Task: estimate the r²SCAN result for ZnAu2O2 (space group I4/mmm).
Answer: theoretical VBM–CBM gap 0.9 eV

Task: estimate the AMSET without the carriers' screening of phonons (r2SCAN's bands fitted to HSE06's, with spin-orbit coupling) result for In2S3 (space group I41/amd) (temperature: 900, bands: hse06, carriers: holes, doping: 19).
Answer: μp at 900 K from AMSET 1 cm²/Vs, second-best-axis μp at 900 K computed with AMSET 1 cm²/Vs, Fröhlich scattering fraction for holes in the impurity-free crystal at 900 K 94 %, Fröhlich scattering rate for holes in the pristine material at 900 K 541.0 per ps, μh (p = 10¹⁹ cm⁻³, 900 K, AMSET) 1 cm²/Vs and σ (p = 10¹⁹ cm⁻³, 900 K, AMSET) 1 S/cm

Task: estimate the r2SCAN, harmonic result for MgSnO2F2 (space group Pmmm, #47).
Answer: highest r2SCAN phonon frequency 794 1/cm, lowest wavenumber of the cell-doubling phonons calculated with r2SCAN (negative if imaginary) 16 1/cm, r2SCAN ratio of the top to the bottom of the first phonon gap (1 if gapless) 1, r2SCAN rms vibrational amplitude of Sn per Cartesian direction at 0 K 0.0294 angstrom, tin phonon band centre ωav (r2SCAN) 219 1/cm and r²SCAN average force constant of tin 451 N/m

Task: estimate the r²SCAN result for Cu3Sb (space group Fm-3m, #225).
Answer: root-mean-square Fermi speed ⟨v_F²⟩^(1/2) 7.14 10⁵ m/s, a-axis plasma energy ħω_p 4.79 eV, plasma frequency along the b axis 4.79 eV and intraband plasma frequency for c-axis polarisation 4.79 eV